{"formula": "monoclinic Hf4InGa", "sg": "C2/m", "xc": "DFT-PBEsol", "formation energy [eV atom⁻¹]": -0.26}
{"formula": "cubic Co3GaC", "sg": "Pm-3m", "xc": "DFT-r2SCAN", "remark": "doubtful: the average over energy may be far from the value at the Fermi level itself, and can even change the other way", "average DOS within approximately ±0.2 eV of the Fermi level [states/eV per atom]": 0.546}
{"formula": "tetragonal Ta2Mn3Al", "sg": "P4/mmm", "case": "-1.2% biaxial strain in the (110) plane", "xc": "MACE-MPA-0 (machine-learned potential)", "strain energy E_s [meV/atom]": 4.878, "average in-plane stress (tensile positive) [GPa]": -4.824}
{"formula": "tetragonal MgAg2SiTe4", "sg": "I-42m", "case": "-1% uniaxial strain along [110]", "xc": "DFT (LDA)", "CBM effective mass [m_e]": 0.09}
{"formula": "rhombohedral Na3Ag3As2", "sg": "R-3m", "case": "+3.6% uniaxial strain along [1-100]", "xc": "DFT-HSE06", "cell volume per atom [Å³ per atom]": 24.1}
{"formula": "cubic Cu4Al", "sg": "P2_13", "case": "-2% biaxial strain in the (110) plane", "xc": "DFT-r2SCAN", "remark": "doubtful", "average DOS within approximately ±0.4 eV of the Fermi level [states/eV per atom]": 0.282}
{"formula": "tetragonal Sr2RhZnN", "sg": "P4/mmm", "xc": "MACE-MPA-0 (machine-learned potential)", "elastic tensor component C44 [GPa]": 21.56, "Poisson's ratio (Voigt–Reuss–Hill average)": 0.274, "longitudinal sound speed in the polycrystalline material [km/s]": 3.946, "aggregate shear-wave velocity V_S [km/s]": 2.203, "θ_D from the mean sound velocity [K]": 256.8}
{"formula": "tetragonal AgPtAu6", "sg": "I4/mmm", "xc": "DFT-r2SCAN", "cell volume per atom [Å³ per atom]": 17.2}